Formula; System; Theory; Remark; Result
amorphous SiO2 with 4.1 OH/nm²; "reaction [C6H5O]* + Ru(EtCp)2 → EtCp* + [C6H5O]Ru(EtCp) (Ru(EtCp)2 = bis(ethylcyclopentadienyl)ruthenium) at a full inhibitor layer of phenol (bound by phenol + OH* → C6H5O* + H2O; 4.1 per nm²), less one molecule per cell,, A = 1.45 nm², P = 10 Pa"; transition-state theory on HSE06-D3(BJ)//r2SCAN+rVV10; "not checked against measurements; from a constrained structure, not a true saddle; one patch of a glass that a learned potential made; the final products' energy is unknown; the slab has a lower form; with estimated vibrations"; "log10(r_net / s⁻¹) per site at 150 °C, competing reactions neglected -52.8; log10(r_net / s⁻¹) per site at 250 °C, competing reactions neglected -43.4; log10(r_net / s⁻¹) per site at 350 °C, competing reactions neglected -36.9"
amorphous HfO2 with 6.7 OH/nm²; "reaction O-H* + Y(MeCp)3 → O-Y(MeCp)2* + MeCpH (Y(MeCp)3 = tris(methylcyclopentadienyl)yttrium) at a full inhibitor layer of butanethiol (bound by BuSH + OH* → C4H9S* + H2O; 3.3 per nm²), A = 1.19 nm², P = 10 Pa"; transition-state theory on optB88-vdW//r2SCAN+rVV10; "not checked against measurements; a spectator ligand has slipped on or left its metal; a surface atom is drawn up, over an unknown barrier; an unconfirmed saddle; crowded by its periodic images; one patch of a glass that a learned potential made; with estimated vibrations"; log10 of the forward rate constant from the adsorbed state (s⁻¹) at 250 °C -7.3
clean (110) surface of tungsten; "reaction C6H9* + H2O → BuCCH + OH* at a full inhibitor layer of 1-hexyne (bound by BuCCH → C6H9* + ½ H2; 5.4 per nm²), A = 1.48 nm² per cell"; optB88-vdW//r2SCAN+rVV10; r2SCAN+rVV10 missed its lab check on layers' densities and losses; "activation barrier from the adsorbed state 0.44 eV; transition-state energy referenced to the reactants at infinite separation 0.05 eV; ΔE, separated reactants → adsorbed products -1.50 eV; reaction energy to the fully separated products, referenced to the separated reactants 2.65 eV; gaseous product desorption energy 4.15 eV"
bare Ru(0001); "reaction [C4H10O3P]H* + HfCl4 → [C4H10O3P]HfCl3* + HCl at a full inhibitor layer of butylphosphonic acid (bound by BuPO3H2 → PC4H10O3* + ½ H2; 5.7 per nm²), less one molecule per cell,, 1.57 nm² cell"; rev-vdW-DF2//r2SCAN+rVV10; "not checked against measurements; a higher saddle may lie on the way; the reference layer relaxed to a lower form; the top may be a constrained point on the way into the layer"; transition-state energy referenced to the reactants at infinite separation 1.11 eV